Simulation summary

Task: estimate the PBEsol ΔSCF on r2SCAN geometries result for Cu at the Ga position paired with an interstitial H atom in GaAs (gallium arsenide) (charge -1, atom: As with 1 H at 1.54 Å and 3 Ga at 2.45 Å, 1.5 Å from the defect) (remark: such values missed their lab check; one k-point can split like atoms by about 0.3 eV).
Answer: E_B(As 3d) − E_B(As 3d, perfect crystal) 0.05 eV